Computed values

## Ba3Fe2O9Sn (space group P4/mmm), neutral Ba vacancy (site 1 of 2), supercell of 30 atoms
HSE06 hybrid DFT results
density of states within about 0.4 eV of the Fermi energy: 0.113 states/eV per atom
maximum local spin moment: 3.415 Bohr magnetons

## N3W2, O on the N site (3-fold site) in a sheet, substitution level 1/21
DFT (PBEsol) results
density of states within about 0.4 eV of the Fermi energy: 0.353 states/eV per atom

## AuCs2CuI6 (space group I4/mmm), neutral I vacancy (6-fold site), supercell of 30 atoms
r²SCAN+D4 results
total spin moment ms of the cell: 1 Bohr magnetons
maximum local spin moment: 0.302 Bohr magnetons

## MgZnTe2 (space group Pna21), (010) surface, 8.9 Å film
r²SCAN+D3(BJ)+SOC results
ionization potential: 5.67 eV